Crystal; System; Theory; Remark; Result
CHOH* → CH* + OH* on Ir(211); -; harmonic transition-state theory on RPBE//rev-vdW-DF2; -; "log10 of the forward rate constant in s⁻¹ at 200 °C 1.5; log10 of the forward rate constant in s⁻¹ at 300 °C 3.4; log10 of the forward rate constant in s⁻¹ at 400 °C 4.8; log10 of the site-normalized backward rate constant in s⁻¹ at unit coverages, 300 °C -1.7"
SiCl2I2(ads) → SiCl2I(ads) + I(ads) on tetragonal MoSi2(110) (Mo/Si termination); -; harmonic transition-state theory on rev-vdW-DF2; "this method missed its lab check on barriers; the barrier may be too low, as DFT didn't follow the whole path"; "log10 of the forward rate constant in s⁻¹ at 200 °C 9.4; log10 of the forward rate constant in s⁻¹ at 300 °C 9.9; log10 of the forward rate constant in s⁻¹ at 400 °C 10.3; log10 of the site-normalized backward rate constant in s⁻¹ at unit coverages, 300 °C 4.3; log10 of the reactive sticking probability at 300 °C 0.0"
SiH4* dissociation to SiH3* + H* on Si-terminated PtSi(011) (cell axes ordered b < a < c); -; harmonic transition-state theory on r2SCAN+rVV10//rev-vdW-DF2; the same calculation in rev-vdW-DF2 missed its lab check on barriers; "log10 of the forward rate constant in s⁻¹ at 200 °C 8.7; log10 of the forward rate constant in s⁻¹ at 300 °C 9.2; log10 of the forward rate constant in s⁻¹ at 400 °C 9.5; log10 of the site-normalized backward rate constant in s⁻¹ at unit coverages, 300 °C -3.6; log10 of the reactive sticking probability at 300 °C -2.6"
the reaction H2O* + I* → HI* + OH* on Al/Rh-terminated RhAl(110); -; harmonic transition-state theory on r2SCAN+rVV10//rev-vdW-DF2; the same calculation in rev-vdW-DF2 missed its lab check on barriers; "200 °C forward rate constant per site at unit coverages, log10(k/s⁻¹) -0.4; 300 °C forward rate constant per site at unit coverages, log10(k/s⁻¹) 1.8; 400 °C forward rate constant per site at unit coverages, log10(k/s⁻¹) 3.4; log10 of the site-normalized backward rate constant in s⁻¹ at unit coverages, 300 °C 12.1"
reaction cyclo[CH(SiH)CHCHCHCH]* → cyclo[CH(Si)CHCHCHCH]* + H* on Si-terminated C49-TiSi2(021) (axes a < c < b); -; harmonic transition-state theory on RPBE//rev-vdW-DF2; -; "log10 of the forward rate constant in s⁻¹ at 200 °C 11.0; log10 of the forward rate constant in s⁻¹ at 300 °C 11.8; log10 of the forward rate constant in s⁻¹ at 400 °C 12.3; log10 of the site-normalized backward rate constant in s⁻¹ at unit coverages, 300 °C 7.0"
Al(N(CH3)2)(acac)* → Al(acac)* + N(CH3)2* on the Al/Ni-terminated NiAl(110) surface; acac: acetylacetonate; harmonic transition-state theory on optB88-vdW//rev-vdW-DF2; the same calculation in rev-vdW-DF2 missed its lab check on barriers; "log10 of the forward rate constant in s⁻¹ at 200 °C 0.7; log10 of the forward rate constant in s⁻¹ at 300 °C 2.9; log10 of the forward rate constant in s⁻¹ at 400 °C 4.5; log10 of the site-normalized backward rate constant in s⁻¹ at unit coverages, 300 °C 11.4"
the reaction MoH2Cp2* → MoH2(Cp)* + (Cp)* on Mo(321); -; harmonic transition-state theory on r2SCAN+rVV10//rev-vdW-DF2; "the same calculation in rev-vdW-DF2 missed its lab check on barriers; the saddle has no imaginary mode on a rigid slab; it probably has a faster way to split"; "log10 of the forward rate constant in s⁻¹ at 200 °C 12.5; log10 of the forward rate constant in s⁻¹ at 300 °C 12.6; log10 of the forward rate constant in s⁻¹ at 400 °C 12.6; log10 of the site-normalized backward rate constant in s⁻¹ at unit coverages, 300 °C -3.4; log10 of the reactive sticking probability at 300 °C 0.0"
reaction Al(dmap)Cl2* → AlCl2* + dmap* on Al-terminated θ-CuAl2(001); dmap: 1-dimethylamino-2-propoxide; harmonic transition-state theory on rev-vdW-DF2; this method missed its lab check on barriers; "log10 of the forward rate constant in s⁻¹ at 200 °C -3.9; log10 of the forward rate constant in s⁻¹ at 300 °C -0.8; log10 of the forward rate constant in s⁻¹ at 400 °C 1.4; log10 of the site-normalized backward rate constant in s⁻¹ at unit coverages, 300 °C 1.3; log10 of the reactive sticking probability at 300 °C -3.1"